First-principles data

Within sX-LDA, Pb$_{2}$Se$_{3}$ (#15) is found to have a computed minimum direct band gap of 0.736 eV.